Formula	Symmetry	System	Method	Remark	Result
rock-salt titanium carbide	Fm-3m	Si-on-C substitution (Si_C)	PBEsol	not checked against measurements	hydrostatic strain-induced shift in formation energy at ΔV/V = -1.5% 268 meV; hydrostatic strain-induced shift in formation energy at ΔV/V = +1.5% -262 meV; change in defect formation energy at -2% biaxial strain in the (001) plane 586 meV; change in defect formation energy at +2% biaxial strain in the (001) plane -514 meV; formation energy relative to the unstrained crystal at -1% strain under [100] uniaxial stress 117 meV; formation energy relative to the unstrained crystal at +1% strain under [100] uniaxial stress -108 meV
pristine C54 TiSi2(001)	-	Cl atom (in Cl2Si2; bonded to Si; one of 2 alike) of reacted Si2Cl6 (split into Cl2Si2 (on Si and Ti), 3 × Cl (on Ti) and Cl (on Si and Ti)), θ = 0.64 nm⁻²	r2SCAN ΔSCF on r2SCAN+rVV10 geometries	its lab check passed, but had no case like this; the thin slab distorts; the surface is metastable, as it has a lower form; other products may be lower	Cl 2p3/2 XPS peak position on a Fermi-referenced binding-energy scale calibrated with one measured line 198.80 eV
an adlayer of atomic Br on Si-terminated hexagonal MoSi2(10-11)	-	1.07 nm² cell	rev-vdW-DF2	not checked against measurements; the surface itself rearranges	average formation energy per adsorbate at a coverage of 1.9 nm⁻², relative to gas-phase Br2 -1.81 eV; average formation energy per adsorbate at a coverage of 5.6 nm⁻², relative to gas-phase Br2 -1.64 eV; average formation energy per adsorbate at a coverage of 6.6 nm⁻², relative to gas-phase Br2 -1.61 eV; average formation energy per adsorbate at a coverage of 7.5 nm⁻², relative to gas-phase Br2 -1.56 eV; average formation energy per adsorbate at a coverage of 8.4 nm⁻², relative to gas-phase Br2 -1.51 eV
second transition state in the aqueous cleavage of the Zr-N bond of ZrF3-NHZr(OH)3 (a cluster model of the oxidised surface of a nitride of Zr) by HF2⁻	-	3 further explicit waters, etchant at 1 mol/L, a path on which the metal first binds the new group; at this point: Zr-F forms	B3LYP-D4/C-PCM	-	Zr–N(leaving group) distance 2.188 Å; imaginary-mode frequency νi (magnitude) 109 1/cm; Zr···F distance for the bond being formed 3.462 Å; bond angle between the attacking and departing groups 67 deg
TiN(111) with a full monolayer of O at the next-layer N lattice sites and 1/3 ML H bonded to O	-	reaction C5H13O3Si* + H* → C5H14O3Si at a full inhibitor layer of trimethoxy(propyl)silane (bound by Si(nPr)(OMe)3 + H* → SiC5H13O2* + CH4O; 1.8 per nm²), 1.62 nm² surface unit cell	r2SCAN+rVV10	this method missed its lab check on layers' densities and losses	activation energy barrier 1.82 eV; ΔE_rxn to the adsorbed products 1.75 eV; reaction energy after desorption of the gaseous product 3.46 eV; byproduct desorption energy, E_des 1.71 eV
hexagonal CaHg2	P6/mmm	r²SCAN geometry	HSE06 + Boltzmann transport with a constant mean free path	not checked against measurements	orbital magnetoresistance with the field perpendicular to the current (three-axis average, field × mean free path = 100 T nm) 1.8 %; orbital magnetoresistance with the field perpendicular to the current (three-axis average, field × mean free path = 1000 T nm) 35 %; orbital Δρ∥/ρ0 averaged over three axes at Bℓ = 100 T·nm 0.70 %; orbital Δρ∥/ρ0 averaged over three axes at Bℓ = 1000 T·nm 12 %
free-standing (100) slab of polar orthorhombic (Pca21) HfO2 with 6 cation layers	-	polar c axis, 1 O replaced with F (2 F per O) on each face of a 25 Å² surface cell	r2SCAN+rVV10	not checked against measurements	surface stress along the 5.01 Å cell edge (tensile positive) 0.11 N/m; diagonal component of the surface stress tensor perpendicular to the 5.01 Å lattice vector (tension taken as positive) -0.60 N/m; absolute in-plane shear surface stress parallel to the 5.01 Å cell edge 1.92 N/m
gaseous AlMe2(CF3)	-	name: dimethyl(trifluoromethyl)aluminium	B2GP-PLYP-D3(BJ)//ωB97X-D3(BJ)	-	adiabatic ionisation energy 9.38 eV
the reaction CH2NH2* → CHNH2* + H* on Al/Rh-terminated RhAl(110)	-	-	harmonic transition-state theory on r2SCAN+rVV10//rev-vdW-DF2	the same calculation in rev-vdW-DF2 missed its lab check on barriers	log10 of the rate constant of the forward reaction in s⁻¹ at 200 °C 7.9; log10 of the rate constant of the forward reaction in s⁻¹ at 300 °C 8.7; log10 of the rate constant of the forward reaction in s⁻¹ at 400 °C 9.3; log10 of the reverse rate constant in s⁻¹ at 300 °C, per site at unit coverages 6.8
bare Ru(0001)	-	methoxo(methyl)bis(methylcyclopentadienyl)hafnium adsorbed on a full inhibitor layer of acetylacetone (enol) (bound by Hacac → C5H7O2* + ½ H2; 2.5 per nm²), less one molecule per cell,, 1.57 nm² cell, gas at 10 Pa	transition-state theory on r2SCAN+rVV10	not checked against measurements; with estimated vibrations	log10(θ) at adsorption-desorption equilibrium for the intact molecule, 250 °C, reactions ignored -3.3
β-Si3N4(0001) with 6.0 NH2 and 6.0 NH per nm²	-	band of the rock of NH2 bonded to Si (the higher in wavenumber of 2 such; one mode per cell) at the reacting site after the step N-H* + HfCp(NMe2)3 → N-Hf(C5H5)(NMe2)2* + HNMe2, 1.5 nm² cell	rev-vdW-DF2	not checked against measurements; the product may have lower forms	surface-normal component of the infrared intensity per cell 3.3 km/mol
second intermediate in the aqueous cleavage of the Si-N bond of Si(NH2)2-NH in the ring Si(NH2)2NH(SiH2NH) (a cluster model of silicon nitride) by acid hydrolysis with H3O⁺	-	3 further explicit waters, etchant at 1 mol/L, associative path; at this point: adduct	ωB97M-V/SMD//B3LYP-D4	-	Si–N(leaving group) Wiberg bond index 0.59; central Si atomic charge (IAO) 1.72 e; leaving-nitrogen IAO charge -1.18 e; WBI(Si–O, new bond) 0.63
La10Si8O3	P6/mmm	r2SCAN structure	HSE06 + Boltzmann transport with a constant mean free path	not checked against measurements	orbital magnetoresistance with the field perpendicular to the current (three-axis average, field × mean free path = 100 T nm) 5.6 %; orbital magnetoresistance with the field perpendicular to the current (three-axis average, field × mean free path = 1000 T nm) 110 %; orbital Δρ∥/ρ0 averaged over three axes at Bℓ = 100 T·nm 3.4 %; orbital Δρ∥/ρ0 averaged over three axes at Bℓ = 1000 T·nm 39 %
Pca2_1 Hf0.5Zr0.5O2:(Gd,Ga) with 3.12% Gd and 3.12% Ga on the cation sublattice and 1.56% charge-compensating V_O on the O sublattice	-	fully relaxed Hf15Zr15GdGaO63 supercell, one special quasi-random structure	r2SCAN	-	mean static dielectric constant at fixed strain 24.6; static k value along the long a-axis at fixed strain 20.8; low-frequency dielectric constant along [010], clamped cell 25.8; clamped static relative permittivity along the polar axis c 27.2
Ge (germanium)	-	Bi–vacancy pair (E center) (Bi_Ge–V_Ge), net spin moment: 2 μB for charge -1, 1 μB for charge -2	r2SCAN	the spin is unsure; depends on the cell's size; such barriers missed their lab check, and real ones can be far lower	Marcus barrier for conduction-band electron capture by the -1 charge state 0.30 eV; Marcus activation energy for hole capture by the defect in charge state -2 0.54 eV
a shorted capacitor of wurtzite ZnO (0001) between Si-ended CoSi2(111) electrodes	-	8 cation planes thick, fluorite-type CoSi2 strained to fit the film, abrupt single-domain model	r2SCAN+rVV10	the same calculation in HSE06 missed its lab check; an electrode reconstructed; carriers spilled into the film in r2SCAN+rVV10, so barriers and fields reflect a pinned band edge, not the interface	electron Schottky barrier height with polarization pointing away from the interface -1.10 eV; electron SBH at the interface on the head side of the polarization vector -0.19 eV; Φp (P pointing away from the interface) 2.28 eV; depth of the valence-band maximum below the electrode Fermi level (P toward the interface) 1.37 eV